Q: What does r2SCAN give for Sn$_2$CGe in P3m1 (remark: without LO-TO splitting)?
A: The highest-frequency Γ mode without LO–TO splitting is 565 cm⁻¹.

Q: What does PBEsol give for Ga2PbBr6 in R3 (-1.5% biaxial strain in the (0001) plane)?
A: The theoretical VBM–CBM gap is 2.46 eV.